| compound | space group | method | result |
|---|---|---|---|
| TiGe | Pnma | PBEsol | shear modulus 80 GPa; Young's modulus 202 GPa |
| orthorhombic CaSbO₂I | #63 | r2SCANh | energy of formation -2.0 eV per atom |
| monoclinic BiSb₃Se₆ | #11 | r2SCAN+rVV10 | volume 28 Å³ per atom |
| monoclinic CsAsCl₄ | #4 | r2SCAN | volume 34 Å³ per atom |
| rhombohedral Fe₃NiSi | #166 | r2SCAN | volume 11 Å³ per atom |
| tetragonal ordered AgGa₀.₅Al₀.₅S₂ | #82 | r2SCAN | net moment 0.0 μB per atom |
| NaIrS2 | R-3m | r2SCAN | bulk modulus 78 GPa |
| hexagonal CaCuP(101̄2) slab | #194 | r2SCAN | surface energy 1.0 J/m² |